Crystal  Space group  Functional  Remark  Calculated VBM–CBM gap [eV]
monoclinic BaNdMgTaO6  P21, monoclinic  HSE06  4f levels left out  5.8